crystal	space group	system	functional	remark	E_surf [J m-2]	experiment
TaNb3	Fm-3m	(110) surface, 4.7 Å film	r²SCAN	doubtful: it includes the strain energy of another functional's geometry	2.3	-
monoclinic Li2TiO3	C2/c	(010)-oriented surface, t_film = 12.8 Å	GGA-PBEsol	-	2.1	-
β-Si3N4	P63/m	(0001) surface, 4.4 Å film	PW91	doubtful: it includes the strain energy of another functional's geometry	2.8	Si3N4 (phase not stated): mean surface energy 1.8 J/m² (clean powder)
monoclinic NiCu5	C2/m	(100)-oriented surface, t_film = 6.1 Å	GGA-PBEsol	-	1.7	-
orthorhombic Fe2Co	Fmmm	(100)-oriented surface, t_film = 7.0 Å	SevenNet-0 (machine-learned potential)	-	2.1	-
rutile WO2	P4_2/mnm	(100)-oriented surface, t_film = 12.5 Å	GGA-PBE	-	1.5	-
orthorhombic HfWO4	Pmn2_1	(100)-oriented surface, t_film = 6.1 Å	r²SCAN	doubtful: it includes the strain energy of another functional's geometry	1.1	-
hexagonal HgS	P6_3mc	(10-10)-oriented surface, t_film = 7.2 Å	revTPSS	doubtful: it includes the strain energy of another functional's geometry	0.2	-
orthorhombic Sr4In2PN	Amm2	(010)-oriented surface, t_film = 5.9 Å	GGA-PBE	-	0.6	-
rhombohedral PbMgSSe	R3m	(11-20)-oriented surface, t_film = 8.0 Å	rSCAN	doubtful: it includes the strain energy of another functional's geometry	0.4	-
monoclinic NbVO5	Cm	(010)-oriented surface, t_film = 5.5 Å	GGA-PBEsol	-	0.5	-
rutile VO2	-	(100)-oriented surface, t_film = 4.5 Å	r²SCAN	doubtful: it includes the strain energy of another functional's geometry	0.9	-